Calculated properties

Crystal, Space group, Case, Functional, Remark, Result
Cs2NaTiBr6, Fm-3m, "(110) surface, 15.4 Å film", DFT-r2SCAN, "doubtful: the run may have ended in a false, metastable or unconverged electronic or spin state", work function 4.68 eV
YPdAs, #186, -, SevenNet-0 (machine-learned potential), -, C44 29.75 GPa; VRH Poisson's ratio 0.369; polycrystalline longitudinal sound velocity 4.054 km/s; aggregate shear-wave velocity V_S 1.847 km/s; θ_D from the mean sound velocity 227.6 K
Y2Pd2Cu3, C2/m, -, DFT-PBEsol, -, ΔH_f -0.50 eV atom⁻¹
Ti3Mo2Zn, P4/mmm, -, DFT-PBEsol, -, lowest ω_opt(Γ) (< 0 if imaginary) 79.58 1/cm
HfRh2Ga, I4/mmm, "neutral Hf vacancy, 32-atom cell", DFT-HSE06, -, D(E) averaged from about 0.4 eV below to about 0.4 eV above E_F 0.287 states/eV per atom
CdSnPAs, #24, -, DFT-HSE06, -, electron effective mass 0.05 m0
(0 0 1)-oriented LaRhBN surface, #129, 14.9 Å slab, DFT-r2SCAN, -, E_surf 1.03 J/m²
ScRuIn, -, "(10-10) film, film thickness ~11 Å, plane indexed on the ordered lattice", v2-sregTM, -, D(E) averaged from about 0.2 eV below to about 0.2 eV above E_F 0.714 states/eV per atom